crystal	space group	system	theory	electron affinity [eV]
Sr2OsH6	Fm-3m, No. 225	(110) face, terminated by 2 H, with Sr2OsH2 beneath, from the bulk band edges	r²SCAN	1.57
Cu2Ga2SeS3	C2, No. 5	(001) face, S-terminated, with Ga beneath, from the bulk band edges	HSE	4.07
AgInS2	R-3m	(10-11) surface, ending in half a plane of Ag over S, from the bulk band edges	HSE	5.17
MgCd2Se3	Imm2	(100) surface, ending in MgCd2Se3 over MgCd2Se3, from the bulk band edges	r2SCAN+rVV10	4.51